Computed values

the gas-phase dissociative ionization e⁻ + SiHEt3 → SiEt3⁺ + H + 2 e⁻ was studied in r2SCAN-D4//ωB97X-D3(BJ) (remark: not checked against measurements), where its thermochemical reaction threshold ΔE(0 K) equals 9.87 eV.
Within B2GP-PLYP-D3(BJ)//ωB97X-D3(BJ), the gas-phase ion-pair formation e⁻ + MoCl5(NHMe2) → MoCl5⁻ + HNMe2⁺ + e⁻ (remark: not checked against measurements) is found to have a thermochemical reaction threshold ΔE(0 K) of 5.46 eV.